Calculated properties

Within BEEF-vdW, BaSr4Sc [Amm2] (remark: doubtful: it includes the strain energy of another functional's geometry) is found to have a formation energy of 0.21 eV per atom.